1. the gas-phase dissociative ionization e⁻ + Me2C=CH2 → CH3CCH2 + CH3⁺ + 2 e⁻, parent molecule: isobutene: PBE0-D3(BJ)//ωB97X-D3(BJ) thermochemical threshold energy at 0 K 14.09 eV
2. dissociative electron attachment to gas-phase ScCl3(AsH3) yielding ScCl2(AsH3)⁻ + Cl: ωB97M-V//ωB97X-D3(BJ) (remark: not checked against measurements; a ground state's spin is unsure) thermochemical threshold energy at 0 K 4.43 eV
3. the gas-phase dissociative ionization e⁻ + SnCl(OMe) → SnCl⁺ + OCH3 + 2 e⁻: r2SCAN-D4//ωB97X-D3(BJ) (remark: not checked against measurements) thermochemical threshold energy at 0 K 10.54 eV
4. gas-phase dissociative attachment (e + GeCl(NH2)3 → NH2 + GeCl(NH2)2⁻): r2SCAN-D4//ωB97X-D3(BJ) (remark: not checked against measurements) thermochemical threshold energy at 0 K 1.11 eV
5. the gas-phase dissociative ionization e⁻ + NiOBr → NiO + Br⁺ + 2 e⁻: PBE0-D3(BJ)//ωB97X-D3(BJ) (remark: not checked against measurements) thermochemical threshold energy at 0 K 14.87 eV
6. gas-phase ion-pair formation e⁻ + InMe2(OiPr) → InMe2⁺ + OiPr⁻ + e⁻: CCSD(T)//ωB97X-D3(BJ) (remark: not checked against measurements) thermochemical threshold energy at 0 K 7.63 eV
7. the gas-phase dissociative ionization e⁻ + GeMeF → GeF⁺ + CH3 + 2 e⁻: ωB97M-V//ωB97X-D3(BJ) (remark: not checked against measurements) thermochemical threshold energy at 0 K 10.21 eV
8. gas-phase ion-pair formation e⁻ + SiF3(OEt) → SiF2(OEt)⁺ + F⁻ + e⁻: r2SCAN-D4//ωB97X-D3(BJ) (remark: not checked against measurements) thermochemical threshold energy at 0 K 11.39 eV
9. gas-phase ion-pair formation e⁻ + GeCl3(NHtBu) → GeCl2(NHtBu)⁺ + Cl⁻ + e⁻: B2GP-PLYP-D3(BJ)//ωB97X-D3(BJ) (remark: not checked against measurements) thermochemical threshold energy at 0 K 7.55 eV
10. the gas-phase dissociative ionization e⁻ + MoCp2(OMe)2 → MoCp2(OMe) + OCH3⁺ (rearranged) + 2 e⁻: B2GP-PLYP-D3(BJ)//ωB97X-D3(BJ) (remark: not checked against measurements) thermochemical threshold energy at 0 K 9.71 eV
11. gas-phase electron-impact dissociative ionization TiF(NH3) + e⁻ → F⁺ + Ti(NH3) + 2e⁻: ωB97M-V//ωB97X-D3(BJ) (remark: not checked against measurements; a ground state's spin is unsure) thermochemical threshold energy at 0 K 23.42 eV
12. reaction RhH(CO)(g) + e⁻ → RhH⁺(g) + CO(g) + 2e⁻: r2SCAN-D4//ωB97X-D3(BJ) (remark: not checked against measurements) thermochemical threshold energy at 0 K 11.08 eV
13. gas-phase dissociative ionization e⁻ + GeH3(OtBu) → GeH3⁺ + OtBu + 2 e⁻: r2SCAN-D4//ωB97X-D3(BJ) (remark: not checked against measurements) thermochemical threshold energy at 0 K 11.63 eV
14. the gas-phase ion-pair formation e⁻ + Si(iPr)F2 → Si(iPr)F⁺ + F⁻ + e⁻: CCSD(T)//ωB97X-D3(BJ) (remark: not checked against measurements) thermochemical threshold energy at 0 K 10.22 eV
15. gas-phase dissociative electron attachment e⁻ + Hthd → (CH3)3CC(O)CHC(OH)C(CH2)(CH3)2⁻ (rearranged) + H, parent molecule: 2,2,6,6-tetramethyl-3,5-heptanedione (enol): PBE0-D3(BJ)//ωB97X-D3(BJ) (remark: not checked against measurements) thermochemical threshold energy at 0 K 1.52 eV
16. gas-phase EI fragmentation SbF5 + e⁻ → [SbF4]⁺ + F + 2e⁻: B2GP-PLYP-D3(BJ)//ωB97X-D3(BJ) (remark: not checked against measurements) thermochemical threshold energy at 0 K 14.07 eV